| Crystal | Symmetry | System | Functional | Remark | Result |
|---|---|---|---|---|---|
| ZrTa2C | P63/mmc | - | PET-OMat-S (machine-learned potential) | without LO-TO splitting | highest zone-center phonon 616 cm⁻¹ |
| SrPt2In2 | I4/mmm | - | DFT-HSE06 | - | formation energy -0.79 eV per atom |
| LuIn3GaN5 | R3m | - | SOGGA | - | volume 14.8 Å³ per atom |
| HfTiWSn | P4mm | - | DFT-PBEsol | - | formation energy -0.24 eV per atom |
| TaAu5 | P-62m | - | DFT-PBEsol | - | resistivity times mean free path, ρλ (in the basal plane) 16.26 10⁻¹⁶ Ω m²; resistivity times mean free path, ρλ (along c) 17.53 10⁻¹⁶ Ω m²; Poisson's ratio (Hill average) 0.371; longitudinal speed of sound in a polycrystal 3.769 km/s; transverse speed of sound in a polycrystal 1.709 km/s; elastic Debye temperature 223.5 K |
| Cu3TaS3Se | R3m | - | DFT-PBEsol | - | lowest optical phonon at the zone centre (negative if imaginary) 84.47 cm⁻¹; mean electronic relative permittivity 6.756; mean lattice thermal conductivity at 300 K 6.011 W/(m K); lattice thermal conductivity across the c axis at 300 K 5.889 W/(m K); lattice thermal conductivity along the c axis at 300 K 6.257 W/(m K); mean lattice thermal conductivity at 300 K with a single isotope of each element 6.078 W/(m K) |
| ordered Sn0.3Si0.7 | I-4m2 | ε_[110] = -1.5%, uniaxial | GFN1-xTB (tight binding) | - | energy relative to the unstrained cell 1.187 meV/atom; uniaxial stress, positive in tension -0.915 GPa |
| NaLuO2 | P63/mmc | - | DFT-PBEsol | without LO-TO splitting | highest zone-center phonon 505 cm⁻¹ |